Relaxed structures from a DFT study of these cases:
- interstitial Br in HfN (Fm-3m); Br takes a site of N and pushes that atom out
- a neutral Hf vacancy in HfN (Fm-3m)
- Br trapped at a vacancy of Hf in HfN (Fm-3m)
- a neutral N vacancy in HfN (Fm-3m)
- Br trapped at a vacancy of N in HfN (Fm-3m)
- Br migration by the interstitial mechanism in HfN (Fm-3m); at rest Br takes a site of N and pushes that atom out

They can include metastable forms, forms that only their symmetry keeps from distorting, and reference structures, such as a clean host or a free molecule. Many lattices were held, and may come from another functional. Learned potentials proposed many of the starting structures, and made any amorphous part.

A supercell (1 Br, 64 Hf and 64 N atoms), relaxed in r2SCAN:
129
Lattice="0 9.0231 9.0231 9.0231 0 9.0231 9.0231 9.0231 0" pbc="T T T"
N 4.53 4.485 2.254
Hf 6.78 4.534 2.254
N 6.761 6.772 2.256
Hf 8.999 6.755 2.259
N 9.048 9.004 2.259
Br 2.039 2.467 2.468
N 4.529 2.253 4.487
Hf 6.78 2.253 4.535
Hf 0.008 4.494 4.495
N 2.255 4.53 4.531
Hf 4.489 4.512 4.513
N 6.763 4.511 4.512
Hf 9.02 4.515 4.516
N 4.516 6.776 4.512
Hf 6.774 6.764 4.521
N 9.022 6.775 4.51
Hf 11.282 6.753 4.534
N 6.758 9.008 4.511
Hf 9.019 9.048 4.514
N 11.278 8.999 4.487
N 9.006 11.28 4.535
Hf 13.53 9.025 4.565
Hf 11.322 11.231 4.864
N 6.761 2.255 6.773
Hf 8.999 2.258 6.756
N 4.516 4.511 6.777
Hf 6.773 4.52 6.765
N 9.022 4.508 6.777
Hf 11.282 4.533 6.754
N 2.25 6.755 6.756
Hf 4.521 6.757 6.758
N 6.769 6.764 6.765
Hf 9.016 6.759 6.76
N 11.277 6.773 6.774
Hf 13.54 6.775 6.776
N 4.519 9.014 6.763
Hf 6.777 9.019 6.756
N 9.022 9.014 6.777
Hf 11.278 9.016 6.792
N 13.544 9.015 6.804
Hf 15.783 9.015 6.773
N 6.78 11.284 6.755
Hf 9.02 11.278 6.795
Hf 13.544 11.278 6.787
N 9.026 13.531 6.769
Hf 11.274 13.54 6.789
N 11.277 11.287 6.946
N 2.052 8.833 8.834
N 4.709 11.482 8.828
N 9.048 2.258 9.006
N 6.758 4.509 9.01
Hf 9.019 4.512 9.049
N 11.278 4.485 9.001
Hf 13.529 4.564 9.026
N 4.519 6.762 9.015
Hf 6.777 6.755 9.021
N 9.022 6.775 9.015
Hf 11.278 6.791 9.017
N 13.545 6.803 9.017
Hf 15.784 6.771 9.017
Hf 4.531 8.998 9
N 6.762 9.017 9.018
Hf 9.03 9.026 9.028
N 11.284 9.047 9.048
Hf 13.532 9.027 9.029
N 15.752 9.016 9.017
Hf 17.989 9.03 9.031
Hf 6.813 11.282 8.998
N 9.03 11.282 9.049
Hf 11.254 11.297 9.04
N 13.51 11.277 9.043
Hf 15.767 11.284 9.012
Hf 9.027 13.528 9.027
N 11.281 13.53 9.05
Hf 13.537 13.522 9.027
N 6.781 13.552 9.018
N 9.01 15.775 9.018
Hf 11.279 15.752 9.001
N 3.405 10.143 10.144
Hf 11.323 4.864 11.233
Hf 17.687 11.232 11.234
Hf 11.311 17.886 11.243
N 9.007 4.534 11.281
N 6.78 6.753 11.286
Hf 9.02 6.794 11.279
Hf 13.544 6.785 11.279
N 11.276 6.945 11.288
Hf 6.813 8.997 11.283
N 9.031 9.048 11.284
Hf 11.254 9.039 11.298
N 13.51 9.042 11.278
Hf 15.767 9.011 11.286
Hf 4.674 11.254 11.256
N 6.803 11.274 11.275
Hf 9.011 11.297 11.298
N 11.266 11.292 11.292
Hf 13.519 11.301 11.302
N 15.612 11.279 11.28
N 9.022 13.537 11.281
Hf 11.261 13.54 11.3
N 13.508 13.53 11.277
Hf 15.765 13.539 11.275
N 11.279 15.748 11.278
Hf 13.554 15.745 11.279
N 4.709 8.826 11.483
N 9.026 6.767 13.532
Hf 11.275 6.788 13.541
Hf 9.026 9.026 13.529
N 11.281 9.049 13.531
Hf 13.537 9.026 13.523
N 9.022 11.279 13.539
Hf 11.262 11.299 13.541
N 13.508 11.276 13.531
Hf 15.765 11.273 13.54
N 11.269 13.535 13.536
Hf 13.529 13.527 13.528
N 15.788 13.531 13.532
N 13.541 15.778 13.55
Hf 15.8 15.781 13.546
N 6.781 9.016 13.553
N 11.279 11.277 15.749
Hf 13.554 11.278 15.746
N 9.01 9.017 15.776
Hf 11.28 9 15.753
N 13.541 13.549 15.78
Hf 15.8 13.545 15.783
N 15.784 15.794 15.796
Hf 18.028 15.781 15.782
Hf 11.311 11.241 17.887

A supercell (1 Br, 63 Hf and 64 N atoms), relaxed in r2SCAN:
128
Lattice="0 9.0231 9.0231 9.0231 0 9.0231 9.0231 9.0231 0" pbc="T T T"
Br 9.023 9.018 0.41
Hf 11.161 9.022 2.149
Hf 9.021 11.162 2.149
Hf 9.021 6.881 2.153
Hf 6.88 9.022 2.153
N 2.253 2.254 2.253
N 4.51 4.51 2.25
N 6.767 6.768 2.254
N 9.02 9.024 2.787
Hf 4.507 0 4.509
N 4.504 2.252 4.512
Hf 0 4.508 4.509
N 2.252 4.504 4.512
Hf 4.51 4.51 4.511
N 6.771 4.52 4.511
Hf 9.021 4.516 4.513
N 4.52 6.771 4.511
Hf 6.785 6.785 4.512
N 9.02 6.752 4.51
Hf 11.259 6.783 4.518
Hf 4.516 9.021 4.513
N 6.752 9.02 4.511
N 11.297 9.022 4.51
Hf 6.783 11.26 4.518
N 9.022 11.297 4.51
Hf 11.259 11.259 4.518
Hf 9.025 9.025 4.747
N 6.762 2.258 6.759
N 4.511 4.511 6.772
Hf 6.769 4.514 6.769
N 9.021 4.509 6.762
Hf 11.274 4.518 6.768
N 2.258 6.762 6.759
Hf 4.514 6.769 6.769
N 6.768 6.768 6.779
Hf 9.027 6.766 6.798
N 11.28 6.767 6.775
Hf 13.528 6.77 6.773
N 4.509 9.021 6.762
Hf 6.766 9.028 6.798
Hf 11.274 9.024 6.802
N 13.538 9.022 6.757
Hf 4.518 11.275 6.768
N 6.767 11.281 6.775
Hf 9.024 11.274 6.802
N 11.277 11.277 6.772
Hf 13.525 11.275 6.769
Hf 6.769 13.528 6.773
N 9.022 13.538 6.757
Hf 11.275 13.525 6.769
N 9.02 9.02 6.911
Hf 6.796 2.225 9.011
N 9.021 2.543 8.961
Hf 4.511 4.511 9.019
N 6.765 4.501 9.02
N 11.282 4.495 9.022
Hf 9.028 4.621 9.022
Hf 2.225 6.796 9.01
N 4.501 6.765 9.02
Hf 6.759 6.759 9.041
Hf 11.285 6.761 9.033
N 13.548 6.762 9.025
N 2.545 9.022 8.961
Hf 4.621 9.028 9.022
Hf 13.423 9.017 9.016
N 15.499 9.024 8.961
N 4.496 11.282 9.022
Hf 6.761 11.285 9.033
Hf 11.284 11.285 9.025
N 13.544 11.281 9.025
Hf 9.017 13.422 9.016
N 6.762 13.549 9.025
N 11.28 13.545 9.025
N 9.024 15.498 8.961
N 9.017 6.821 9.053
N 6.821 9.017 9.053
Hf 9.021 9.021 9.061
N 11.225 9.025 9.057
N 9.025 11.224 9.057
Hf 6.776 4.51 11.275
N 9.019 4.465 11.281
Hf 11.264 4.51 11.277
Hf 4.51 6.777 11.274
N 6.768 6.769 11.287
Hf 9.026 6.767 11.302
N 11.278 6.763 11.284
Hf 13.531 6.779 11.274
N 4.465 9.019 11.281
Hf 6.767 9.026 11.302
N 9.025 9.025 11.268
Hf 11.28 9.014 11.301
N 13.575 9.025 11.28
Hf 4.511 11.265 11.277
N 6.763 11.278 11.284
Hf 9.014 11.28 11.3
N 11.275 11.276 11.286
Hf 13.539 11.266 11.274
N 15.794 11.276 11.279
Hf 6.779 13.532 11.274
Hf 11.266 13.54 11.274
N 13.532 13.532 11.271
N 9.025 13.575 11.28
N 11.275 15.794 11.279
Hf 6.767 6.767 13.535
Hf 11.278 6.767 13.531
Hf 9.019 9.019 13.472
N 11.277 9.026 13.55
Hf 6.767 11.278 13.531
Hf 11.279 11.279 13.539
N 13.539 11.271 13.531
N 11.271 13.539 13.531
Hf 13.535 13.535 13.538
N 15.794 13.527 13.533
N 13.526 15.795 13.533
N 9.023 6.764 13.557
N 6.763 9.023 13.558
N 9.025 11.278 13.55
N 9.023 9.024 15.628
Hf 9.022 6.808 15.826
Hf 6.808 9.022 15.827
Hf 11.242 9.022 15.823
Hf 9.021 11.242 15.824
N 11.282 11.282 15.783
N 13.532 13.533 15.792
N 15.786 15.786 15.783
Hf 11.246 11.246 18.032
Hf 13.534 13.534 18.041
Hf 15.82 15.821 18.032

A supercell (1 Br, 64 Hf and 63 N atoms), relaxed in r2SCAN:
128
Lattice="0 9.0231 9.0231 9.0231 0 9.0231 9.0231 9.0231 0" pbc="T T T"
Hf 0.004 0.004 0.004
Hf 4.508 4.508 0.005
Br 2.256 2.255 2.256
N 4.514 4.514 2.254
Hf 6.772 4.527 2.253
Hf 4.527 6.773 2.253
N 6.767 6.766 2.256
Hf 9.007 6.761 2.259
Hf 6.761 9.006 2.259
N 9.019 9.02 2.257
Hf 4.508 0.005 4.508
N 4.514 2.254 4.514
Hf 6.773 2.252 4.527
Hf 0.005 4.507 4.508
N 2.254 4.515 4.514
Hf 4.507 4.506 4.507
N 6.776 4.514 4.514
Hf 2.252 6.773 4.528
N 4.513 6.776 4.514
Hf 6.768 6.769 4.519
N 9.018 6.763 4.515
Hf 11.276 6.751 4.525
N 6.763 9.018 4.515
Hf 9.026 9.026 4.506
N 11.278 9.018 4.516
Hf 6.751 11.276 4.526
N 9.018 11.278 4.516
Hf 11.284 11.285 4.787
Hf 4.527 2.253 6.773
N 6.767 2.255 6.767
Hf 9.007 2.258 6.761
Hf 2.252 4.527 6.773
N 4.514 4.514 6.776
Hf 6.769 4.519 6.769
N 9.018 4.514 6.763
Hf 11.276 4.526 6.751
N 2.255 6.767 6.767
Hf 4.519 6.769 6.769
N 6.767 6.767 6.768
Hf 9.017 6.764 6.764
N 11.278 6.767 6.767
Hf 13.54 6.77 6.77
Hf 2.258 9.007 6.761
N 4.514 9.018 6.763
Hf 6.764 9.017 6.764
N 9.019 9.02 6.769
Hf 11.281 9.008 6.783
N 13.538 9.019 6.771
Hf 4.526 11.276 6.751
N 6.767 11.278 6.768
Hf 9.008 11.281 6.783
Hf 6.77 13.54 6.77
N 9.019 13.539 6.771
N 11.28 11.279 6.882
Hf 6.761 2.258 9.006
N 9.019 2.257 9.02
N 6.763 4.515 9.019
Hf 9.026 4.506 9.026
N 11.278 4.515 9.018
Hf 2.258 6.761 9.007
N 4.515 6.763 9.019
Hf 6.764 6.764 9.017
N 9.019 6.769 9.02
Hf 11.281 6.782 9.009
N 13.538 6.771 9.019
N 2.257 9.019 9.021
Hf 4.506 9.026 9.027
N 6.768 9.019 9.02
Hf 9.026 9.026 9.027
N 11.28 9.031 9.031
Hf 13.531 9.023 9.023
N 15.781 9.021 9.021
N 4.515 11.278 9.018
Hf 6.782 11.281 9.01
N 9.031 11.281 9.031
Hf 11.274 11.274 9.012
N 13.526 11.278 9.032
N 6.771 13.538 9.019
Hf 9.023 13.532 9.023
N 11.278 13.526 9.032
Hf 13.533 13.534 9.025
N 9.02 15.781 9.021
Hf 6.751 4.525 11.277
N 9.018 4.516 11.279
Hf 11.284 4.786 11.284
Hf 4.525 6.751 11.277
N 6.766 6.767 11.279
Hf 9.008 6.782 11.281
N 11.28 6.881 11.281
N 4.516 9.018 11.279
Hf 6.782 9.009 11.281
N 9.031 9.031 11.281
Hf 11.274 9.011 11.274
N 13.526 9.031 11.279
Hf 4.787 11.284 11.284
N 6.882 11.28 11.281
Hf 9.011 11.274 11.274
N 11.278 11.278 11.279
Hf 13.545 11.283 11.284
N 15.675 11.277 11.277
Hf 17.77 11.273 11.273
N 9.031 13.526 11.279
Hf 11.283 13.545 11.284
N 13.526 13.525 11.276
N 11.277 15.675 11.277
Hf 11.272 17.77 11.273
Hf 6.77 6.769 13.54
N 9.019 6.771 13.538
N 6.771 9.019 13.539
Hf 9.023 9.023 13.533
N 11.278 9.031 13.526
Hf 13.534 9.025 13.534
N 9.031 11.278 13.526
Hf 11.283 11.283 13.546
N 13.525 11.276 13.526
Hf 9.025 13.534 13.534
N 11.276 13.525 13.526
Hf 13.53 13.531 13.531
N 15.788 13.537 13.538
N 13.538 15.788 13.538
N 11.277 11.278 15.676
N 9.02 9.02 15.781
N 13.537 13.537 15.789
N 15.789 15.789 15.79
Hf 18.038 15.788 15.789
Hf 15.788 18.038 15.789
Hf 11.272 11.272 17.771
Hf 15.788 15.788 18.039
